{"compound": "cubic lithium fluoride", "space_group": "Fm-3m, #225", "system": "under (111)[11-2] shear, all other stress components relaxed", "method": "GGA-PBEsol", "remark": "not checked against measurements; in r2SCAN an instability sets in before the peak", "engineering shear strain γm corresponding to the stress maximum [%]": 42}
{"compound": "cubic purple plague", "space_group": "Fm-3m, #225", "system": "CaF2-type, under pure shear stress on (001) along [110]", "method": "GGA-PBEsol", "remark": "not checked against measurements; in r2SCAN an instability sets in before the peak", "engineering shear strain γm corresponding to the stress maximum [%]": 22.6}
{"compound": "cubic vanadium nitride", "space_group": "Fm-3m, #225", "system": "under (110)[1-10] shear, all other stress components relaxed", "method": "r²SCAN", "remark": "not checked against measurements; in r2SCAN the structure is unstable, or nearly so, even before it's strained; run without spin, though a magnetic state lies lower at the highest stress; earlier instabilities weren't tested", "engineering shear strain γm corresponding to the stress maximum [%]": 21}
{"compound": "Ni", "space_group": "Fm-3m", "system": "in shear on (110) along [001], other stresses relaxed", "method": "r²SCAN", "remark": "not checked against measurements; in PBEsol an instability sets in before the peak", "engineering shear strain γm corresponding to the stress maximum [%]": 31.5}